{"compound": "ZnZr₆S₄", "space_group": "Cmcm, orthorhombic", "method": "r2SCAN, for the best-conducting or the mean polarisation", "remark": "above a zero of ε1 at 4.05 eV that is too damped to count", "energy of the lowest plasmon for the best-conducting or the mean polarisation [eV]": 19.20}
{"compound": "NbIn₄S₂", "space_group": "P3̄m1, trigonal", "system": "wavelength: 633, thickness: 10", "method": "r2SCAN+rVV10, for the best-conducting or the mean polarisation", "energy of the lowest plasmon for the best-conducting or the mean polarisation [eV]": 9.91}
{"compound": "CaNd3Sc4Te8", "space_group": "P-3m1", "method": "r2SCAN, for the best-conducting or the mean polarisation", "remark": "above a zero of ε1 at 1.85 eV that is too damped to count", "energy of the lowest plasmon for the best-conducting or the mean polarisation [eV]": 15.43}
{"compound": "Mo₂C₈O₂NCl₄", "space_group": "Cmmm, orthorhombic", "method": "r2SCAN, for the best-conducting or the mean polarisation", "energy of the lowest plasmon for the best-conducting or the mean polarisation [eV]": 2.40}
{"compound": "Mg₈Ti₄O₇N₅", "space_group": "C2/m, monoclinic", "method": "r2SCAN, for the best-conducting or the mean polarisation", "energy of the lowest plasmon for the best-conducting or the mean polarisation [eV]": 1.77}
{"compound": "KNa₃Si₈", "space_group": "P6/mmm, hexagonal", "method": "r2SCAN, for the best-conducting or the mean polarisation", "energy of the lowest plasmon for the best-conducting or the mean polarisation [eV]": 2.07}
{"compound": "YZrN₂", "space_group": "P6₃/mmc, hexagonal", "method": "r2SCAN+rVV10, for the best-conducting or the mean polarisation", "remark": "above a zero of ε1 at 1.25 eV that is too damped to count", "energy of the lowest plasmon for the best-conducting or the mean polarisation [eV]": 14.00}
{"compound": "Li₃Y₄MgSn₄Bi₄", "space_group": "Amm2, orthorhombic", "method": "r2SCAN+rVV10, for the best-conducting or the mean polarisation", "energy of the lowest plasmon for the best-conducting or the mean polarisation [eV]": 14.08}
{"compound": "SrCa3Cd2", "space_group": "P6/mmm", "method": "r2SCAN, for the best-conducting or the mean polarisation", "energy of the lowest plasmon for the best-conducting or the mean polarisation [eV]": 3.58}
{"compound": "Pd₃CuZn₅", "space_group": "C2/m, monoclinic", "method": "r2SCAN, for the best-conducting or the mean polarisation", "energy of the lowest plasmon for the best-conducting or the mean polarisation [eV]": 11.34}
{"compound": "Ca₃Y₂Cu₅O₁₀", "space_group": "P4/mmm, tetragonal", "system": "wavelength: 633, thickness: 10", "method": "r2SCAN, for the best-conducting or the mean polarisation", "energy of the lowest plasmon for the best-conducting or the mean polarisation [eV]": 1.94}
{"compound": "BaLa₄O₆", "space_group": "Cmcm, orthorhombic", "method": "r2SCAN, for the best-conducting or the mean polarisation", "energy of the lowest plasmon for the best-conducting or the mean polarisation [eV]": 1.83}
{"compound": "Na₂Mg₂Zn₁₅", "space_group": "R3̄m, rhombohedral", "method": "r2SCAN, for the best-conducting or the mean polarisation", "energy of the lowest plasmon for the best-conducting or the mean polarisation [eV]": 11.64}
{"compound": "Hf₃C₂N", "space_group": "P3̄m1, trigonal", "method": "r2SCAN, for the best-conducting or the mean polarisation", "remark": "above a zero of ε1 at 1.86 eV that is too damped to count", "energy of the lowest plasmon for the best-conducting or the mean polarisation [eV]": 17.71}
{"compound": "Sr2LaY2Se4I2", "space_group": "P3m1", "method": "r2SCAN+rVV10, for the best-conducting or the mean polarisation", "energy of the lowest plasmon for the best-conducting or the mean polarisation [eV]": 1.82}
{"compound": "Y₂Sc₄SiS₅", "space_group": "C2/m, monoclinic", "method": "r2SCAN, for the best-conducting or the mean polarisation", "remark": "above a zero of ε1 at 1.83 eV that is too damped to count", "energy of the lowest plasmon for the best-conducting or the mean polarisation [eV]": 18.39}
{"compound": "NbMo₂Ga", "space_group": "P4₂/mmc, tetragonal", "method": "r2SCAN, for the best-conducting or the mean polarisation", "remark": "above a zero of ε1 at 0.65 eV that is too damped to count", "energy of the lowest plasmon for the best-conducting or the mean polarisation [eV]": 20.93}
{"compound": "TiCrRe₂", "space_group": "Fm3̄m, cubic", "method": "r2SCAN, for the best-conducting or the mean polarisation", "remark": "above a zero of ε1 at 0.28 eV that is too damped to count", "energy of the lowest plasmon for the best-conducting or the mean polarisation [eV]": 16.75}
{"compound": "KMoO₃", "space_group": "Pm3̄m, cubic", "method": "r2SCAN, for the best-conducting or the mean polarisation", "energy of the lowest plasmon for the best-conducting or the mean polarisation [eV]": 2.15}
{"compound": "Ge₂SbO₆", "space_group": "P4₂/mnm, tetragonal", "method": "r2SCAN+rVV10, for the best-conducting or the mean polarisation", "energy of the lowest plasmon for the best-conducting or the mean polarisation [eV]": 1.40}
{"compound": "Li5Ge3Sb", "space_group": "Amm2", "method": "r2SCAN, for the best-conducting or the mean polarisation", "energy of the lowest plasmon for the best-conducting or the mean polarisation [eV]": 14.37}
{"compound": "CaHfZrN₃", "space_group": "P3m1, trigonal", "system": "wavelength: 555, thickness: 200", "method": "PBEsol, for the best-conducting or the mean polarisation", "energy of the lowest plasmon for the best-conducting or the mean polarisation [eV]": 1.76, "photon energy at which transitions between bands give an ε2 of 1 for the best-conducting or the mean polarisation [eV]": 0.57}
{"compound": "BaCd₂Zn₄", "space_group": "I4/mmm, tetragonal", "method": "r2SCAN, for the best-conducting or the mean polarisation", "remark": "above a zero of ε1 at 1.59 eV that is too damped to count", "energy of the lowest plasmon for the best-conducting or the mean polarisation [eV]": 9.73}
{"compound": "Ti₂Nb₃W₅Si₈N₂₂", "space_group": "P3m1, trigonal", "method": "r2SCAN, for the best-conducting or the mean polarisation", "remark": "above a zero of ε1 at 1.78 eV that is too damped to count", "energy of the lowest plasmon for the best-conducting or the mean polarisation [eV]": 16.78}
{"compound": "Ba₃Y₂Ge₂Se₄", "space_group": "R3̄m, rhombohedral", "method": "r2SCAN+rVV10, for the best-conducting or the mean polarisation", "remark": "above a zero of ε1 at 1.92 eV that is too damped to count", "energy of the lowest plasmon for the best-conducting or the mean polarisation [eV]": 11.74}
{"compound": "C49 HfSi₂", "method": "r2SCAN, for the best-conducting or the mean polarisation", "remark": "above a zero of ε1 at 0.90 eV that is too damped to count", "energy of the lowest plasmon for the best-conducting or the mean polarisation [eV]": 18.88}
{"compound": "CaY₆SbS₇", "space_group": "F4̄3m, cubic", "method": "r2SCAN, for the best-conducting or the mean polarisation", "remark": "above a zero of ε1 at 1.73 eV that is too damped to count", "energy of the lowest plasmon for the best-conducting or the mean polarisation [eV]": 17.16}
{"compound": "BiTe", "space_group": "Fm-3m", "method": "r2SCAN+rVV10, for the best-conducting or the mean polarisation", "energy of the lowest plasmon for the best-conducting or the mean polarisation [eV]": 5.49}
{"compound": "Na₂PdSn", "space_group": "F4̄3m, cubic", "method": "r2SCAN, for the best-conducting or the mean polarisation", "remark": "above a zero of ε1 at 2.44 eV that is too damped to count", "energy of the lowest plasmon for the best-conducting or the mean polarisation [eV]": 11.31}
{"compound": "Tb3PS2", "space_group": "Immm", "system": "wavelength: 555, thickness: 200", "method": "PBEsol, for the best-conducting or the mean polarisation", "energy of the lowest plasmon for the best-conducting or the mean polarisation [eV]": 2.00}
{"compound": "BiSb", "space_group": "R-3m", "method": "r2SCAN+rVV10, for the best-conducting or the mean polarisation", "remark": "above a zero of ε1 at 0.14 eV that is too damped to count", "energy of the lowest plasmon for the best-conducting or the mean polarisation [eV]": 14.53}
{"compound": "NpB₄", "space_group": "P4/mbm, tetragonal", "system": "wavelength: 350, thickness: 10", "method": "r2SCAN, for the best-conducting or the mean polarisation", "remark": "above a zero of ε1 at 0.33 eV that is too damped to count", "energy of the lowest plasmon for the best-conducting or the mean polarisation [eV]": 18.28}